Relaxed structures from a DFT study of SiFCH3 adsorbed on Si-terminated Mo5Si3(110)

They can include metastable forms and reference structures, such as a clean host or a free molecule. Learned potentials proposed many of the starting structures, and made any amorphous part.

A slab (CFH3Mo30Si25), relaxed in rev-vdW-DF2 with the first 21 atoms held:
60
Lattice="10.0396 0 0 -0.743 10.012 0 0 0 22.5" pbc="T T F"
Si 9.141 0.834 6
Si 7.344 2.503 6
Si 5.547 4.172 6
Si 3.75 5.84 6
Si 1.953 7.509 6
Si 0.156 9.178 6
Mo 6.842 0.161 7.01
Mo 1.4 1.508 7.01
Mo 3.248 3.498 7.01
Mo 7.846 4.845 7.01
Mo -0.346 6.835 7.01
Mo 4.251 8.183 7.01
Si 4.121 0.834 7.129
Si 0.527 4.172 7.129
Si 6.973 7.509 7.129
Mo 8.93 2.409 8.058
Mo 5.758 2.597 8.058
Mo 5.335 5.746 8.058
Mo 2.164 5.935 8.058
Mo 1.741 9.083 8.058
Mo 8.61 9.272 8.058
Mo 5.002 0.017 9.426
Si 0.78 0.831 9.381
Si 7.463 0.836 9.38
Mo 3.241 1.652 9.426
Mo 1.41 3.352 9.419
Si 3.877 4.166 9.381
Si 7.229 4.184 9.41
Mo -0.359 4.995 9.435
Mo 7.858 6.687 9.432
Si 0.267 7.499 9.41
Si 3.624 7.514 9.38
Mo 6.09 8.329 9.419
Mo 8.942 2.429 10.724
Mo 5.754 2.591 10.726
Mo 5.356 5.758 10.728
Mo 2.145 5.921 10.725
Mo 1.747 9.088 10.726
Mo 8.599 9.251 10.728
Mo 6.841 0.156 11.737
Mo 1.404 1.51 11.739
Mo 3.246 3.494 11.739
Mo 4.255 8.184 11.737
Si 4.122 0.833 11.832
Si 0.55 4.15 11.797
Si 6.948 7.531 11.798
Mo 7.822 4.812 11.873
Mo -0.315 6.861 11.873
Si 9.143 0.834 12.743
Si 3.75 5.839 12.743
Si 7.354 2.475 12.77
Si 5.522 4.177 12.77
Si 1.982 7.501 12.77
Si 0.149 9.202 12.77
Si 8.776 5.834 13.98
H 0.453 4.241 14.855
F 7.768 6.769 14.87
C -0.285 4.923 15.301
H 9.072 4.34 15.938
H 0.244 5.649 15.939

A slab (CFH3Mo30Si25), relaxed in rev-vdW-DF2 with the first 21 atoms held:
60
Lattice="10.0396 0 0 -0.743 10.012 0 0 0 22.5" pbc="T T F"
Si 9.141 0.834 6
Si 7.344 2.503 6
Si 5.547 4.172 6
Si 3.75 5.84 6
Si 1.953 7.509 6
Si 0.156 9.178 6
Mo 6.842 0.161 7.01
Mo 1.4 1.508 7.01
Mo 3.248 3.498 7.01
Mo 7.846 4.845 7.01
Mo -0.346 6.835 7.01
Mo 4.251 8.183 7.01
Si 4.121 0.834 7.129
Si 0.527 4.172 7.129
Si 6.973 7.509 7.129
Mo 8.93 2.409 8.058
Mo 5.758 2.597 8.058
Mo 5.335 5.746 8.058
Mo 2.164 5.935 8.058
Mo 1.741 9.083 8.058
Mo 8.61 9.272 8.058
Mo 5.004 0.015 9.419
Si 0.787 0.844 9.409
Si 7.47 0.829 9.38
Mo 3.236 1.657 9.432
Mo 1.414 3.349 9.436
Si 3.865 4.16 9.41
Si 7.217 4.177 9.38
Mo -0.356 4.992 9.419
Mo 7.853 6.692 9.426
Si 0.274 7.512 9.381
Si 3.631 7.507 9.38
Mo 6.092 8.327 9.426
Mo 8.949 2.422 10.725
Mo 5.738 2.585 10.728
Mo 5.34 5.752 10.726
Mo 2.152 5.915 10.725
Mo 1.752 9.105 10.728
Mo 8.604 9.268 10.726
Mo 6.838 0.159 11.737
Mo 7.848 4.849 11.739
Mo -0.35 6.833 11.739
Mo 4.253 8.187 11.737
Si 4.145 0.812 11.799
Si 0.504 4.193 11.797
Si 6.972 7.51 11.832
Mo 1.369 1.482 11.873
Mo 3.272 3.532 11.873
Si 7.343 2.504 12.743
Si 1.951 7.51 12.743
Si 9.112 0.842 12.77
Si 5.572 4.167 12.77
Si 3.74 5.869 12.77
Si 0.162 9.153 12.77
Si 2.319 2.507 13.98
F 3.324 1.569 14.87
H 0.609 4.109 14.857
C 1.338 3.416 15.302
H 0.799 2.692 15.933
H 2.025 3.987 15.947

A slab (CFH3Mo30Si25), relaxed in rev-vdW-DF2 with the first 21 atoms held:
60
Lattice="10.0396 0 0 -0.743 10.012 0 0 0 22.5" pbc="T T F"
Si 9.141 0.834 6
Si 7.344 2.503 6
Si 5.547 4.172 6
Si 3.75 5.84 6
Si 1.953 7.509 6
Si 0.156 9.178 6
Mo 6.842 0.161 7.01
Mo 1.4 1.508 7.01
Mo 3.248 3.498 7.01
Mo 7.846 4.845 7.01
Mo -0.346 6.835 7.01
Mo 4.251 8.183 7.01
Si 4.121 0.834 7.129
Si 0.527 4.172 7.129
Si 6.973 7.509 7.129
Mo 8.93 2.409 8.058
Mo 5.758 2.597 8.058
Mo 5.335 5.746 8.058
Mo 2.164 5.935 8.058
Mo 1.741 9.083 8.058
Mo 8.61 9.272 8.058
Mo 5.004 0.02 9.433
Si 0.771 0.841 9.38
Si 7.462 0.844 9.38
Mo 3.245 1.654 9.434
Mo 1.411 3.354 9.424
Si 3.889 4.16 9.375
Si 7.227 4.169 9.381
Mo -0.356 4.995 9.422
Mo 7.854 6.689 9.429
Si 0.281 7.509 9.385
Si 3.625 7.515 9.381
Mo 6.091 8.331 9.43
Mo 8.928 2.435 10.737
Mo 5.366 5.76 10.715
Mo 2.142 5.921 10.723
Mo 1.757 9.105 10.738
Mo 8.594 9.238 10.718
Mo 5.776 2.593 10.777
Mo 6.828 0.119 11.727
Mo 1.404 1.524 11.728
Mo 3.215 3.492 11.712
Mo 4.268 8.196 11.736
Si 4.122 0.84 11.843
Si 0.527 4.168 11.799
Mo 7.852 4.859 11.815
Mo -0.346 6.841 11.766
Si 6.975 7.503 11.839
Si 9.146 0.825 12.717
Si 3.757 5.852 12.729
Si 5.496 4.186 12.757
Si 1.953 7.509 12.766
Si 0.152 9.184 12.764
Si 7.314 2.433 12.897
Si 8.189 4.349 14.214
F 9.653 3.91 14.794
H 6.259 5.169 15.584
C 7.291 4.85 15.781
H 7.841 5.694 16.227
H 7.287 4.025 16.509

A slab (CFH3Mo30Si25), relaxed in rev-vdW-DF2 with the first 21 atoms held:
60
Lattice="10.0396 0 0 -0.743 10.012 0 0 0 22.5" pbc="T T F"
Si 9.141 0.834 6
Si 7.344 2.503 6
Si 5.547 4.172 6
Si 3.75 5.84 6
Si 1.953 7.509 6
Si 0.156 9.178 6
Mo 6.842 0.161 7.01
Mo 1.4 1.508 7.01
Mo 3.248 3.498 7.01
Mo 7.846 4.845 7.01
Mo -0.346 6.835 7.01
Mo 4.251 8.183 7.01
Si 4.121 0.834 7.129
Si 0.527 4.172 7.129
Si 6.973 7.509 7.129
Mo 8.93 2.409 8.058
Mo 5.758 2.597 8.058
Mo 5.335 5.746 8.058
Mo 2.164 5.935 8.058
Mo 1.741 9.083 8.058
Mo 8.61 9.272 8.058
Mo 5.004 0.015 9.418
Si 0.787 0.844 9.41
Si 7.471 0.829 9.38
Mo 3.236 1.656 9.432
Mo 1.413 3.349 9.436
Si 3.865 4.159 9.409
Si 7.217 4.177 9.38
Mo -0.356 4.992 9.419
Mo 7.853 6.692 9.426
Si 0.274 7.512 9.381
Si 3.631 7.507 9.38
Mo 6.092 8.327 9.426
Mo 8.949 2.423 10.725
Mo 5.739 2.585 10.728
Mo 5.34 5.752 10.726
Mo 2.152 5.914 10.724
Mo 1.753 9.104 10.729
Mo 8.604 9.268 10.726
Mo 6.838 0.159 11.737
Mo 7.847 4.849 11.739
Mo -0.349 6.832 11.739
Mo 4.253 8.186 11.737
Si 4.146 0.811 11.798
Si 0.504 4.194 11.797
Si 6.972 7.51 11.832
Mo 1.369 1.482 11.873
Mo 3.272 3.531 11.871
Si 7.344 2.504 12.744
Si 1.952 7.509 12.744
Si 9.112 0.842 12.77
Si 5.571 4.166 12.77
Si 3.74 5.868 12.77
Si 0.163 9.153 12.77
Si 2.318 2.508 13.98
F 3.33 1.576 14.869
H 0.587 4.086 14.853
C 1.339 3.419 15.3
H 2.018 4.02 15.924
H 0.827 2.694 15.952
